At the Tersoff (force field) level, Ge3 Si1 in R3m, no. 160 (-1.5% biaxial strain parallel to (0001)) shows a lowest optical-branch frequency at the BZ center (negative for an imaginary mode) of 82.10 1/cm.
According to LDA, Co6 Sc3 Ti2 Zr1 in Cmmm, no. 65 (remark: doubtful: it includes the strain energy of another functional's geometry) has a formation energy from the elements of -0.37 eV/atom.
According to vdW-DF3-opt2, Pd1 Zn2 in P-3m1, no. 164 (remark: without LO-TO splitting) has a highest-frequency Γ mode without LO–TO splitting of 203 1/cm.
According to PET-OMat-S (machine-learned potential), Ce2N2Se in P-3m1 (-1% biaxial strain in the (0001) plane) has a volume per atom of 18.6 A^3/atom.